First-principles data

Formula & Space group & System & Method & Remark & Result \\
\hline
wurtzite InAs & P6₃mc, hexagonal & +1% [112̄0] uniaxial strain & GFN1-xTB (tight binding) & - & lowest optical phonon at the zone centre (negative if imaginary) 14.77 cm⁻¹ \\
trigonal molybdenum germanide (Mo₂Ge) & P3̄1m, trigonal & - & r2SCAN meta-GGA & doubtful: it relaxed to a cell whose proportions differ from the given one's by over 8% & lowest optical phonon at the zone centre (negative if imaginary) 36.48 cm⁻¹ \\
rhombohedral titanium tantalum zirconium nitride (TiTa₃Zr₂N₆) & R32, rhombohedral & - & DFT (PBEsol) & - & lowest optical phonon at the zone centre (negative if imaginary) 153.6 cm⁻¹; resistivity from phonons at 300 K (in the basal plane) 39.13 μΩ cm; resistivity from phonons at 300 K (along c) 15.03 μΩ cm; electron-phonon coupling constant λ 0.445; electrons' mean free path at 300 K 5.558 nm \\
cubic Ag-Zn-In compound AgZnIn & F4̄3m, cubic & - & HSE06 hybrid DFT & - & lowest optical phonon at the zone centre (negative if imaginary) 102.9 cm⁻¹ \\
ScNbO4 & C2/m & +1.6% biaxial strain in the (001) plane & MACE-MPA-0 (machine-learned potential) & - & lowest optical phonon at the zone centre (negative if imaginary) 48.05 cm⁻¹ \\
orthorhombic Ti-Nb-Al compound TiNbAl & Imm2, orthorhombic & - & DFT (PBEsol) & - & lowest optical phonon at the zone centre (negative if imaginary) 168.8 cm⁻¹; electron-phonon coupling constant λ 0.707; electrons' mean free path at 300 K 2.219 nm \\
cubic lanthanum palladium antimonide (LaPdSb) & F4̄3m, cubic & - & AM05 & - & lowest optical phonon at the zone centre (negative if imaginary) 114.7 cm⁻¹ \\
tetragonal SnPb₂CGe₂ & I4̄m2, tetragonal & - & r2SCAN meta-GGA & - & lowest optical phonon at the zone centre (negative if imaginary) 40.02 cm⁻¹ \\
tetragonal cadmium arsenide (CdAs₂) & I4₁22, tetragonal & -0.75% [110] uniaxial strain & DFT (PBEsol) & - & lowest optical phonon at the zone centre (negative if imaginary) 47.22 cm⁻¹ \\
CrB-type MoB & - & +1.2% biaxial strain parallel to (100) & MACE-MPA-0 (machine-learned potential) & - & lowest optical phonon at the zone centre (negative if imaginary) 163.6 cm⁻¹ \\
rhombohedral cesium potassium indium chloride (CsK₂InCl₆) & R3, rhombohedral & - & DFT-LDA & - & lowest optical phonon at the zone centre (negative if imaginary) 42.04 cm⁻¹ \\
VCoGe & F-43m & - & DFT (PBEsol) & - & lowest optical phonon at the zone centre (negative if imaginary) 257.0 cm⁻¹; birefringence (extraordinary less ordinary index) 0.000 \\
MoSi2-type Au₂Al & I4/mmm, tetragonal & -0.5% biaxial strain parallel to (001) & SOGGA & - & lowest optical phonon at the zone centre (negative if imaginary) 97.13 cm⁻¹ \\
monoclinic NiP₂ & - & +3% biaxial strain parallel to (010) & r2SCAN meta-GGA & - & lowest optical phonon at the zone centre (negative if imaginary) 122.5 cm⁻¹ \\
rhombohedral Ge₃Si₇ & R3m, rhombohedral & -0.75% biaxial strain parallel to (0001) & Tersoff (force field) & - & lowest optical phonon at the zone centre (negative if imaginary) 71.06 cm⁻¹ \\
HgZnS2 & Pna21 & +2% biaxial strain in the (001) plane & DFT (PBEsol) & - & lowest optical phonon at the zone centre (negative if imaginary) 31.26 cm⁻¹ \\
tetragonal titanium zinc silicide (TiZn₂Si) & P4/mmm, tetragonal & +1% biaxial strain parallel to (001) & HSEsol & - & lowest optical phonon at the zone centre (negative if imaginary) 159.6 cm⁻¹ \\
trigonal K₂Sn₂PSb & P3m1, trigonal & keeping the Rb₂Sn₂PSb lattice & DFT-LDA & - & lowest optical phonon at the zone centre (negative if imaginary) 32.15 cm⁻¹ \\
InAl3P3As & P3m1 & - & DFT (PBEsol) & - & lowest optical phonon at the zone centre (negative if imaginary) 53.56 cm⁻¹; mean electronic relative permittivity 9.152; long-wavelength refractive index (mean over directions) 3.025; birefringence (extraordinary less ordinary index) 0.084 \\
trigonal KCdSbCl₆ & P312, trigonal & -2% biaxial strain parallel to (0001) & DFT (PBEsol) & - & lowest optical phonon at the zone centre (negative if imaginary) 33.22 cm⁻¹; mean electronic relative permittivity 3.270; long-wavelength refractive index (mean over directions) 1.808; birefringence (extraordinary less ordinary index) -0.189 \\
trigonal thallium magnesium scandium chloride (TlMgScCl₆) & P312, trigonal & - & vdW-DF2 & - & lowest optical phonon at the zone centre (negative if imaginary) 35.73 cm⁻¹ \\
monoclinic potassium lanthanum titanium oxide (KLaTi₂O₆) & C2/m, monoclinic & +1% [010] uniaxial strain & DFT (PBEsol) & - & lowest optical phonon at the zone centre (negative if imaginary) 32.78 cm⁻¹; mean electronic relative permittivity 3.752; long-wavelength refractive index (mean over directions) 1.937 \\
cubic francium rubidium titanium chloride (FrRbTiCl₆) & F4̄3m, cubic & keeping the FrCsTiCl₆ lattice & r2SCAN meta-GGA & - & lowest optical phonon at the zone centre (negative if imaginary) 37.83 cm⁻¹; mean electronic relative permittivity 2.916; long-wavelength refractive index (mean over directions) 1.708; birefringence (extraordinary less ordinary index) 0.000 \\
trigonal Eu-Mn-Bi compound EuMn₂Bi₂ & P3̄m1, trigonal & - & r2SCAN meta-GGA & not the ground state & lowest optical phonon at the zone centre (negative if imaginary) 48.79 cm⁻¹ \\
tetragonal cadmium mercury zinc sulfide (CdHgZn₂S₄) & I4̄2m, tetragonal & keeping the MgHgZn₂S₄ lattice & r2SCAN+D3(BJ) & - & lowest optical phonon at the zone centre (negative if imaginary) 45.17 cm⁻¹; mean electronic relative permittivity 6.130; long-wavelength refractive index (mean over directions) 2.476 \\
tetragonal Y₂CuZnP₂O₂ & P4̄m2, tetragonal & - & DFT (PBEsol) & - & lowest optical phonon at the zone centre (negative if imaginary) 65.84 cm⁻¹ \\
rhombohedral Mg₂SeTe & R3m, rhombohedral & -2.4% biaxial strain parallel to (0001) & PET-OMat-S (machine-learned potential) & - & lowest optical phonon at the zone centre (negative if imaginary) 39.96 cm⁻¹ \\
TiOsCoGa & F-43m & - & vdW-DF3-opt2 & - & lowest optical phonon at the zone centre (negative if imaginary) 208.9 cm⁻¹ \\
tetragonal magnesium nickel oxide (MgNiO₂) & P4/mmm, tetragonal & - & DFT (PBEsol) & doubtful & lowest optical phonon at the zone centre (negative if imaginary) 212.6 cm⁻¹ \\
cubic Ta-Cu compound TaCu₃ & Pm3̄m, cubic & keeping the VCu₃ lattice & DFT (PBEsol) & - & lowest optical phonon at the zone centre (negative if imaginary) 128.4 cm⁻¹ \\
tetragonal Mg-Zr-Au compound MgZr₂Au & P4mm, tetragonal & - & PET-MAD-S 1.6 (machine-learned potential) & - & lowest optical phonon at the zone centre (negative if imaginary) 84.78 cm⁻¹ \\
In2Ga2NSb3 & P3m1 & +3.6% shear strain between [11-20] and [0001] & PET-MAD-S 1.6 (machine-learned potential) & - & lowest optical phonon at the zone centre (negative if imaginary) 32.44 cm⁻¹ \\